Calculated properties

Crystal & Space group & System & Theory & Remark & Result \\
\hline
amorphous In-Ga-O with In:Ga = 3:1 & - & O atom (bonded to 2 In and 1 Ga; 3.86 Å from the defect) at an O vacancy (charge +2; the missing O was bonded to 3 In and 1 Ga; nearest metals In at 2.1 Å, In at 2.2 Å, In at 2.6 Å, Ga at 2.6 Å and In at 3.6 Å) & LAK on r2SCAN geometries & such values missed their lab check; a learned potential made the glass & quadrupole coupling C_Q of ¹⁷O 4.78 MHz \\
amorphous Ga-Zn oxide (Ga:Zn = 5:1) & - & O atom (bonded to 2 Ga and 1 Zn; 3.81 Å from the defect) at two interstitial H from a split H2 (charge 0; as one H on metal and a hydroxyl; the metals nearest to either H are Ga at 1.6 Å, Ga at 2.4 Å, Ga at 2.5 Å, Zn at 2.8 Å and Ga at 3.0 Å) & r2SCAN & not checked against measurements; a learned potential made the glass; with the core hole its sign may differ & initial-state O 1s binding-energy shift (relative to its element's mean in the defect-free film) 0.19 eV; initial-state O 1s binding-energy shift (relative to the same atom without the defect) 0.22 eV \\
bixbyite In2O3 & Ia-3 & As on O's site, net spin 0 μB at charge +3 and 1 μB at charge +2, in a metastable form at charge +3 & HSE06 + one-dimensional multiphonon theory & it has rearranged away from the named sites; a lower electronic state was found; one charge is never the lowest (negative U); one vibration describes it poorly; from an extrapolated curve; other routes probably dominate; such values missed their lab check badly, and real capture can be far faster & direct multiphonon capture cross-section at 300 K (electron capture at charge +3) 2.5e-22 cm²; direct multiphonon capture cross-section at 450 K (electron capture at charge +3) 8.8e-20 cm²; direct multiphonon capture coefficient at 300 K (electron capture at charge +3) 6.4e-15 cm³/s; activation energy of the capture cross-section near 300 K (electron capture at charge +3) 0.45 eV \\
RuF₄ on the mixed aluminum/ruthenium-terminated RuAl (110) surface & - & - & rev-vdW-DF2 & some starts fell apart, so it may be short-lived & shortest bond from adsorbate Ru to surface Ru 2.30 Å; shortest bond from adsorbate Ru to surface Al 3.15 Å; shortest bond from adsorbate F to surface Al 1.85 Å; Ru-F bond length within the adsorbate 2.09 Å \\